DFT results

According to AM05, Ti$_2$CaSrO$_6$ (I$\bar{4}$2m) ((001) plane strained biaxially by -3.6%) (remark: doubtful) has an effective mass of electrons of 0.92 m0. According to PBEsol, GeSi$_5$C$_5$Sn (R3) ((0001) plane strained biaxially by +1%) has an effective mass of electrons of 0.33 m0. At the GLLB-SC level, SnZnO2 (P4mm) (remark: doubtful) shows an effective mass of electrons of 0.33 m0. According to TASK, TiSiO$_4$ (F$\bar{4}$3m) has an effective mass of electrons of 4.55 m0.